According to rev-vdW-DF2//r2SCAN+rVV10, bis(ethylcyclopentadienyl)ruthenium adsorbed on a full inhibitor layer of benzoic acid (bound by PhCOOH + OH* → C7H5O2* + H2O; 0.7 per nm²) on amorphous SiO2 with a methylated surface, used as a model of SiOCH, having 2.8 Si-CH3 and 1.4 OH per square nanometer (A = 1.45 nm² per cell) (remark: not checked against measurements; one patch of a glass that a learned potential made; the slab may have a lower form) has a molecular ΔE_ads (negative for binding) of -0.75 eV.